orthorhombic Ge2N2O [#44], biaxially strained by +1.6% in the (001) plane, cell otherwise fixed; SCAN0; theoretical band gap: 4.8 eV
monoclinic Sr2Sb2O2S3 [#12]; BEEF-vdW; bulk modulus: 43 GPa
tetragonal AlRh2CaSi [#107], at a pressure of 5 GPa; PBEsol+DMFT; largest lasting moment of a d shell in the paramagnet: 0.022 μB; largest instantaneous moment of a d shell: 1.106 μB; mass enhancement of the quasiparticles: 1.031
RhMn [Pm-3m], on the lattice of RhGa; GGA-PBEsol; net moment: 2.0 μB/atom
orthorhombic NiIrLaCa [#38]; PBEsol+DMFT; largest lasting moment of a d shell in the paramagnet: 0.099 μB; largest instantaneous moment of a d shell: 0.981 μB; mass enhancement of the quasiparticles: 1.214
tetragonal GaRu2SrAs [#107]; PBEsol+DMFT; largest lasting moment of a d shell in the paramagnet: 0.050 μB; largest instantaneous moment of a d shell: 1.444 μB; mass enhancement of the quasiparticles: 1.123
hexagonal W3Ta2CN4 [#187]; GGA-PBEsol (remark: without LO-TO splitting); top optical phonon: 712 cm-1
double perovskite strontium aluminum niobate, +3% (111) biaxial strain; LC-ωPBE; theoretical band gap: 9.8 eV